- strontium tin oxide (SrSnO3) (Imma, orthorhombic): HSE06 computed maximum bandgap in the neighbourhood of the Fermi energy 3.472 eV, computed HOMO-LUMO gap 3.472 eV [measured: SrSnO3 (Pnma): band gap 4.16 eV]
- AuF2 (Cmce), sheet, 2 layers: HSE06+D3(BJ) (remark: doubtful: the k-mesh, or the interpolation on it, may be too coarse) density of states within about 0.2 eV of the Fermi energy 0.258 states/eV per atom
- MoGeSi(101) (P4/nmm, tetragonal), 12.4 Å thick layer: vdW-DF3-opt2 (remark: doubtful: it includes the strain energy of another functional's geometry) γ_surf 2.24 J m⁻²
- Ir3Se2Te4 (C2/m), (110) surface, 3.9 Å film: N12 density of states within about 0.2 eV of the Fermi energy 0.710 states/eV per atom
- MgScNi (Cmcm), (001) surface, 7.5 Å film: HSEsol density of states within about 0.2 eV of the Fermi energy 0.688 states/eV per atom
- barium indium aluminum telluride (BaInAlTe4) (P4/nbm, tetragonal): SevenNet-l3i5 (machine-learned potential) mean atomic volume 38.7 Å³/atom
- Co2FeAl (I4/mmm): r²SCAN total magnetic moment per atom 1.25 Bohr magnetons per atom [measured: Co2FeAl (L2_1, Fm-3m): saturation moment per atom 1.32 μB (4 K)]
- hafnium selenide (HfSe) (I41md, tetragonal), Ti_Hf, 1 out of 18: HSE06 (remark: doubtful: it includes the strain energy of another functional's geometry) substitution energy E_sub 0.21 eV
- intermetallic Ca6AuAg(100) (I4/mmm, tetragonal), 5.2 Å thick layer: PBEsol E_vac − EF 2.72 eV
- cadmium mercury zinc telluride (CdHg3Zn2Te6) (Pm, monoclinic), neutral V_Zn (site 1 of 2), supercell size: 24 atoms, reference: pure elements: PET-OMAD-S (machine-learned potential) defect formation enthalpy ΔHf 1.98 eV
- Ba3In2O4S2 (I4/mmm): r2SCAN+D3(BJ)-ATM mean atomic volume 19.9 Å³/atom
- intermetallic BaPdIn (P213, cubic): PBEsol bulk modulus 41 GPa
- VWFe2, (110) film, about 8 Å thick, with Mn for the outermost Fe: r²SCAN (remark: doubtful) density of states within about 0.2 eV of the Fermi energy 1.004 states/eV per atom, spin polarization near EF 5.48 %, largest atomic spin magnetic moment 3.135 μB
- intermetallic Mo7Ag (C2/m, monoclinic), neutral Mo_Ag, supercell of 32 atoms, under silver-rich conditions: r²SCAN defect formation enthalpy ΔHf -2.48 eV
- beryllium copper gallium selenide (BeCuGaSe3) (Cm, monoclinic), (010) surface, 7.7 Å thick layer: r²SCAN electron affinity χ 3.64 eV
- Ti4BiN2S (P-6m2): HSE06 density of states within about 0.2 eV of the Fermi energy 0.374 states/eV per atom